With PET-OMat-S (machine-learned potential), we obtain for Ag2Au (P-3m1) a C44 of 20.43 GPa, a Voigt-Reuss-Hill Poisson ratio ν_VRH of 0.407, a polycrystalline longitudinal sound velocity of 3.154 km s⁻¹, a shear sound speed (polycrystalline) of 1.250 km s⁻¹ and a ΘD (elastic) of 161.5 K. With LDA, we obtain for Pu2Co (P-62m) a DOS within ~0.2 eV of EF of 3.495 states/eV per atom, a spin polarization near the Fermi level of 69.06 % and a highest spin magnetic moment among all atomic sites of 4.697 Bohr magnetons. Calculations on CsK2TlCl4 (P2/m) (biaxial ε∥ = +0.5%, (010) plane) with GGA-PBEsol yield a mean atomic volume of 33.5 Å³ per atom. With RPA@PBEsol, we obtain for PtNi3 (I4/mmm) (without spin polarization) (remark: doubtful: it includes the strain energy of another functional's geometry) an E − E(FM start) of 84.88 meV per Ni atom. With GGA-PBEsol, we obtain for Ta3Nb4C2N5 (R3m) (external pressure of 8 GPa) a DOS within ~0.4 eV of EF of 0.382 states/eV per atom. With SCAN, we obtain for TiW4Si3C8 (P3m1) a calculated VBM–CBM gap of 0.00 eV. With MACE-MPA-0 (machine-learned potential), we obtain for WCo5 (Cmmm) a compression modulus of 223 GPa. With MACE-MPA-0 (machine-learned potential), we obtain for Sr8AuN4 (R-3m) a heat of formation of -0.62 eV/atom. With r²SCAN, we obtain for Ti2Co3Ni2Al3 (P4mm) (under uniaxial strain of +4.5% in the [100] direction) a magnetic moment of 0.31 μ_B/atom. With GGA-PBEsol, we obtain for MgCd5ZnTe7 (R3m) (under uniaxial strain of +2% in the [11-20] direction) an average electron effective mass of 0.07 m_0. Calculations on BaBF5 (Pmn21) (biaxial ε∥ = +1.5%, (001) plane) with GGA-PBEsol yield a calculated VBM–CBM gap of 7.64 eV. With evGW0@PBEsol, we obtain for ordered Mg0.75Cd0.25S (P-43m) a calculated lowest direct bandgap of 4.267 eV and a median energy of optical transitions of 8.369 eV. Calculations on Ba3MgTa2S9 (P-3m1) with MACE-MPA-0 (machine-learned potential) yield a C44 of 27.06 GPa, a Voigt-Reuss-Hill Poisson ratio ν_VRH of 0.276, a polycrystalline longitudinal sound velocity of 4.378 km s⁻¹, a shear sound speed (polycrystalline) of 2.434 km s⁻¹ and a ΘD (elastic) of 279.9 K. Calculations on Sr2Nb2O7 (C2/m) with r²SCAN yield a calculated lowest direct bandgap of 4.717 eV. As measured, Sr2Nb2O7 (layered perovskite, Cmc21) has a band gap of 3.9 eV. With PET-OMat-S (machine-learned potential), we obtain for YP (Pm-3m) a heat of formation of -1.09 eV/atom. Experiment gives YP (NaCl type, Fm-3m) a formation enthalpy of -73.7 kcal/mol, or -1.6 eV/atom. Calculations on Ni4Cd3Al (I4/mmm) with GGA-PBEsol yield a DOS within ~0.2 eV of EF of 0.537 states/eV per atom. Calculations on PdPtCu4Zn6 (I4/mmm) with r2SCAN+rVV10 yield a heat of formation of -0.27 eV/atom. With r²SCAN, we obtain for NaBiTi2O6 (C2/m) a Voigt–Reuss–Hill shear modulus of 39.36 GPa, a VRH-averaged elastic modulus E of 99.88 GPa, an energy difference ΔE with respect to the C2/c phase of 15.01 meV per atom, a Voigt-Reuss-Hill Poisson ratio ν_VRH of 0.269 and a polycrystalline longitudinal sound velocity of 5.197 km s⁻¹. With HSE06, we obtain for Fe5Pt4Ni (P4/mmm) (under uniaxial strain of +1.5% in the [001] direction, other dimensions fixed) a DOS within ~0.2 eV of EF of 0.360 states/eV per atom, a spin polarization near the Fermi level of -41.01 %, a highest spin magnetic moment among all atomic sites of 3.535 Bohr magnetons and a longitudinal stress in uniaxial tension (+) or compression (−) of 4.155 GPa. Calculations on InGaO3 II ([1-100]–[0001] shear strain: +1.5%) with M06-HF yield a calculated lowest direct bandgap of 11.68 eV. As measured, unstrained InGaO3 (β-Ga2O3 type, C2/m) has a band gap of 3.3 eV (approximate). Calculations on SrCa2Cr3Ni3P6 (F222) with mTASK yield a DOS within ~0.4 eV of EF of 0.535 states/eV per atom. With HSE06, we obtain for Cd2Pb3S3Se2 (Imm2) a calculated VBM–CBM gap of 1.63 eV. Calculations on Cu2ZnSnO4 (P1) with HSE06 yield a mean atomic volume of 12.6 Å³ per atom. With HSE12, we obtain for Ba5SrLa2In8 (I4/mmm) a DOS within ~0.4 eV of EF of 0.485 states/eV per atom. Calculations on Ba2CdO3 (I4/mmm) with SevenNet-l3i5 (machine-learned potential) yield a C44 of 26.82 GPa, a Voigt-Reuss-Hill Poisson ratio ν_VRH of 0.257, a polycrystalline longitudinal sound velocity of 3.776 km s⁻¹, a shear sound speed (polycrystalline) of 2.161 km s⁻¹ and a ΘD (elastic) of 263.9 K. Calculations on Ba2NiAl (R3m) with r²SCAN yield a mean atomic volume of 37.1 Å³ per atom. Calculations on InAlSe2 (P4/mmm) with HSE06 yield a calculated VBM–CBM gap of 0.00 eV. Calculations on Sr4CaCu (P4/mmm) with r²SCAN yield a C44 of 9.66 GPa, a Voigt-Reuss-Hill Poisson ratio ν_VRH of 0.299, a polycrystalline longitudinal sound velocity of 3.018 km s⁻¹, a shear sound speed (polycrystalline) of 1.617 km s⁻¹ and a ΘD (elastic) of 153.5 K. With GGA-PBEsol, we obtain for Mg5NiIn (P4/mmm) (biaxial ε∥ = -0.75%, (001) plane) a mean atomic volume of 20.1 Å³ per atom. Calculations on Ag2Cu2AlInGa2Se4Te4 (C2) (biaxial ε∥ = +1%, (100) plane) with r²SCAN yield a unit-cell parameter a of 8.493 angstrom, a unit-cell parameter b of 11.95 angstrom, a lattice parameter c of 8.555 angstrom, a mass per unit volume of 5.548 g cm⁻³, a mean NN distance of 2.528 angstrom and a shortest bond length from Ag to its first coordination sphere of 2.644 angstrom. Calculations on AgInSe2 (P42/m) (+0.5% uniaxial strain along [100]) with r²SCAN yield a calculated VBM–CBM gap of 2.40 eV. In experiments on unstrained AgInSe2 (chalcopyrite, I-42d), the band gap is 1.24 eV (direct). With GGA-PBEsol, we obtain for RuCo6 (C2/m) (biaxial ε∥ = +0.5%, (100) plane) a mean atomic volume of 10.9 Å³ per atom.